First-principles data

| Formula | Space group | System | Method | Remark | Result |
|---|---|---|---|---|---|
| A15 AuNb3 | - | uniaxial strain ∥ [111]: -3%, transverse dimensions constant | DFT-PBEsol | doubtful: the average over energy may be far from the value at the Fermi level itself, and can even change the other way | electronic DOS in a window of about ±0.2 eV centered on the Fermi energy 1.305 states/eV per atom |
| fluorite-type CoSi2 | Fm-3m | pressure: 3 GPa | PW91 | - | electronic DOS in a window of about ±0.2 eV centered on the Fermi energy 0.344 states/eV per atom; average Fermi velocity 7.487 10⁵ m/s |
| WTa3C4 | R-3m | - | DFT-r2SCAN | - | electronic DOS in a window of about ±0.2 eV centered on the Fermi energy 0.322 states/eV per atom |
| Ti2AlC MAX phase | P63/mmc | - | DFT-PBEsol | - | electronic DOS in a window of about ±0.2 eV centered on the Fermi energy 0.332 states/eV per atom |